DFT results

transition-state theory on PBE0-D3(BJ)//ωB97M-V predicts that the gas-phase reaction InBr3 + HF → InFBr2 + HBr (remark: not checked against measurements; the saddle lies below the separated products; a lower saddle may have been missed; the barrier from the reactants' complex may be much higher) has a lg(k′/s⁻¹) at 200 °C and 100 Pa coreactant partial pressure, pseudo-first-order of -1.0, a lg(k′/s⁻¹) at 300 °C and 100 Pa coreactant partial pressure, pseudo-first-order of 0.4 and a lg(k′/s⁻¹) at 400 °C and 100 Pa coreactant partial pressure, pseudo-first-order of 0.9.
HSE06 on r²SCAN geometries predicts that an In atom (neighbours O at 2.15, 2.15, 2.18, 2.22, 2.30 and 2.45 Å; H at 2.15 Å; nearest metal Zn at 2.93 Å; 2.15 Å from the defect) at interstitial H (charge 0; as H on metal; nearest metals Zn at 1.8 Å, In at 2.2 Å, In at 3.0 Å, Zn at 3.1 Å and Zn at 3.3 Å) in reduced-density amorphous InGaZnO$_4$ (ρ = 5.53 g cm⁻³) (remark: a learned potential made the glass; the structure isn't a minimum in HSE06; this method's Ga and In couplings were 30 to 70% too small in two measured radicals; the isotropic part lacks core polarization; this form is never the stable one in HSE06) has an isotropic hyperfine constant A$_{iso}$ of ¹¹⁵In of -174 MHz, a principal ¹¹⁵In hyperfine coupling constant of least magnitude of -157 MHz, a ¹¹⁵In HFCC (intermediate-magnitude principal component) of -181 MHz and a principal hyperfine parameter A$_{ii}$ of ¹¹⁵In (largest in magnitude) of -185 MHz.